DFT results

| formula | symmetry | system | functional | remark | change in the relaxed work of separation per H atom (its segregation energy from the crystal to the new surface, negative if it embrittles) [eV] | relative change in the relaxed work of separation (from the pure crystal's) [%] | relaxed work of separation (both faces together) [J/m²] |
|---|---|---|---|---|---|---|---|
| C | Fd-3m | decohesion at a (111) layer of interstitial hydrogen atoms, 1 H per 2 primitive in-plane unit cells (planar density 9.12 × 10¹⁴ cm⁻²), electrically neutral cell, fracture plane between layers initially 1.54 Å apart | PBEsol on rescaled r²SCAN geometries | not checked against measurements; may be of another magnetic state; may depend on the slab's thickness; the guests' form in the crystal is probably only metastable; less certain, as the guest may lift the face's reconstruction | -4.73 | -90.0 | 0.770 |